amorphous InGaZnO4 (cooled at 3 K/ps), O atom (bonded to 3 In and 1 Ga; 2.52 Å from the defect) at an O vacancy holding one H (charge -1; as H on metal; the missing O was bonded to 2 In, 1 Ga and 1 Zn; nearest metals In at 1.3 Å, In at 2.1 Å, Ga at 2.3 Å, Zn at 2.7 Å and Ga at 3.4 Å); r²SCAN (remark: not checked against measurements; a learned potential made the glass; metals trap two of the electrons, and in HSE06 such forms are almost never as stable as charge +1; without the cell's charged background, about 0.2 eV higher per unit of positive charge; with the core hole its sign may differ); initial-state O 1s binding-energy shift (relative to its element's mean in the defect-free film) 0.71 eV; initial-state O 1s binding-energy shift (relative to the same atom without the defect) 0.30 eV
Ir_4 adsorbed on Cl-covered α-cristobalite SiO₂(101) (4.9 Cl/nm²), unreacted with the surface; HSE06+D3(BJ)//r2SCAN+rVV10 (remark: the same calculation in r2SCAN+rVV10 missed its lab check; a much lower form may have been missed; rests on an intact structure that is metastable against reacting with the surface; the flat form may be barely stable, or a saddle; the heaped form may be barely stable, or a saddle); energy of the heaped or upright form less the flat-lying form -1.33 eV